First-principles data

Within r2SCAN with a full core hole, an O atom (neighbours In at 2.04 Å (which has 4 O), In at 2.16 Å (5 O), In at 2.17 Å (6 O)) in a-InGaZnO (In:Ga:Zn = 2:1:1) (defect-free, quenched sample 7, 1 eV broadening, energy scale calibrated to ZnO's measured peak) (remark: not checked against measurements; a learned potential made the glass) is found to have a σ_peak (O K-edge absorption, 1st of 4 peaks) of 0.82 Mb, an O K-edge absorption cross section at the 2nd of 4 peaks of 0.76 Mb, an O K-edge XANES peak cross-section (peak 3 of 4) of 0.51 Mb and a σ_peak (O K-edge, peak 4 of 4) of 0.45 Mb.
Within PBEsol ΔSCF on r2SCAN+rVV10 geometries, a surface O atom (bonded to H and Zn, and to B of the adsorbate; donating an H bond to O; 0.6 Å above the adsorbate-free surface's top heavy atom) beside intact adsorbed BF3 on hydroxylated wurtzite ZnO(0001), with 5.6 bridging OH per nm² (coverage 0.92 per nm²) (remark: its lab check passed, but had no case like this; the slab has an unscreened polarization field; the slab's own field lowers the top's lines by roughly 0.2 eV against the substrate's; a bond of the surface opens) is found to have a BE(O 1s) relative to E_vac of the surface prior to adsorption (single-line experimental calibration) of 535.02 eV and an O 1s relative binding energy (substrate line set to zero) of 1.50 eV.
An O atom (bonded to 4 In; 3.44 Å from the defect) at an O vacancy (charge 0; the missing O was bonded to 2 In and 1 Ga; nearest metals In at 1.7 Å, Ga at 1.8 Å, In at 2.6 Å, Zn at 3.7 Å and Ga at 3.8 Å) in a-InGaZnO (In:Ga:Zn = 10:1:1) was studied in DFT-r2SCAN (remark: such values missed their lab check; a learned potential made the glass; the sign means little, as η is near 1), where its C_Q(¹⁷O) equals -2.58 MHz and its η (EFG) equals 1.
The Mn-Ti pair (Mn on Al's site and Ti on Al's site) in Al [Fm-3m] (108-site supercell, 2.89 Å apart, on lattice sites 2.82 Å apart, sharing 4 host neighbours, antiparallel moments) was studied in DFT-r2SCAN, where its nearest Ti–Al separation equals 2.78 angstrom and its Ti off-site displacement equals 0.02 angstrom.
The band of the O-H stretch of hydrogen-bonded OH bonded to Ga and In (one mode per cell) at the reacting site before the step O-GaMe2* + H2O → O-GaMe(OH)* + CH4 (earlier: GaMe3 binds at O-H and loses Me as CH4) on amorphous InGaZnO4 with a surface OH density of 6.9 nm⁻² (1.2 nm² cell) was studied in rev-vdW-DF2 (remark: such values missed their lab check in r2SCAN+rVV10; one small patch, and a learned potential made the glass), where its harmonic vibrational frequency equals 3260 1/cm.
Within PBEsol on HSE06 geometries, a H interstitial adjacent to a Sn atom occupying a Ge lattice site (H_i–Sn_Ge) in zinc-blende Si0.5Ge0.5 (an ordered alloy, charge 0, spin 1/2, about C3v symmetry, nucleus: Sn with 4 Si at 2.55 to 2.85 Å, part of the defect and with the most spin) (remark: this charge is never the stable one; sensitive to the k-mesh; rough, as it's sensitive to the k-mesh; the isotropic part lacks core polarization) is found to have a Fermi contact term of the ¹¹⁹Sn hyperfine interaction of -748 MHz and a ¹¹⁹Sn dipolar hyperfine coupling T (A∥ = a_iso + 2T) of -126 MHz.
Within RPBE//r2SCAN+rVV10, the reaction O-InMe2* + H2O2 → O-InMe(OMe)* + H2O (oxidant's insertion; following O-H* + InMe3 → O-InMe2* + CH4; the grafted In is bonded to one O and one OH of the surface) on α-cristobalite SiO2(101) surface with 4.9 single silanol groups/nm² (1.63 nm² cell) (remark: not checked against measurements; a higher saddle may lie on the way; other bonds change too; the path ends above the lowest product, and the step's own rise may be far lower) is found to have a largest energy rise from any state to any later state along the reaction coordinate, including product desorption of 0.97 eV.
Within RPBE ΔSCF on r2SCAN+rVV10 geometries, a surface Mo atom (bonded to 10 Mo, and to C of the adsorbate; 0.1 Å above the adsorbate-free surface's top heavy atom) beside intact adsorbed COS on bare Mo(110) (coverage 0.89 per nm²) (remark: its lab check passed, but had no case like this; partly dissociated, with a bond stretched by over 18%; at best metastable, as a reacted form is lower) is found to have a Mo 3d5/2 BE (vs. EF, one-point calibration to experiment) of 227.72 eV and a Mo 3d5/2 relative binding energy (substrate line set to zero) of -0.17 eV.
Within LAK ΔSCF on r2SCAN geometries, a Zn atom (neighbours O at 1.94, 1.97, 1.98 and 2.00 Å; nearest metal Ga at 3.00 Å; 2.6 Å from the defect) at interstitial H (charge +1; as a hydroxyl; nearest metals Ga at 2.5 Å, Ga at 2.5 Å, Zn at 2.6 Å, In at 2.7 Å and In at 2.7 Å) in amorphous In-Ga-Zn oxide (In:Ga:Zn = 2:1:2) (remark: not checked against measurements; a learned potential made the glass; includes a lasting rearrangement of the glass; without the cell's charged background, about 0.2 eV higher per unit of positive charge) is found to have a core-electron binding energy shift ΔCEBE of Zn 2p from the Zn mean in the defect-free film of -0.12 eV.
Within B3LYP-D4/C-PCM, the second intermediate of Si–N bond scission in Si(OH)3–NHSiH3 (silicon nitride cluster model) by F⁻ in aqueous solution (6 further explicit waters, etchant at 1 mol/L, associative path; at this point: adduct) is found to have a distance between the central Si and the leaving N of 2.034 angstrom, a Si–F bond distance (new bond) of 1.702 angstrom and a ∠(new bond, bond to LG) of 177 deg.
Within DFT-r2SCAN, the B interstitial at the coincidence interface between tetragonal MoSi2(110) and Ta-terminated TaN(0001) (WC structure) (one solute atom per 0.71 nm², matched at 4:9 surface cells, rotated by 0.1°, TaN strained by 2.8% and 2.5%) (remark: not checked against measurements; an idealized interface, with no sites tried inside the TaN; the host has moments that may be an artifact; the conductor would break within itself first) is found to have a free-surface segregation energy (interstitial, bulk MoSi2 reference, solute on the MoSi2 fracture face, negative = binding) of -1.54 eV.
Within r2SCAN on HSE06 geometries, a Pt atom occupying an In lattice site (Pt_In) in zinc-blende InP [F-43m, No. 216] (charge +1, spin 1, about Cs symmetry, nucleus: P with 1 Pt at 2.32 Å and 3 In at 2.61 to 2.64 Å, 2.32 Å from the atom with the most spin) (remark: the ground state is unsure; rough, as it's sensitive to the k-mesh; the isotropic part lacks core polarization) is found to have an A_iso(³¹P) of 23.4 MHz and a ³¹P dipolar HFC A_dip (A∥ = A_iso + 2A_dip) of -8.82 MHz.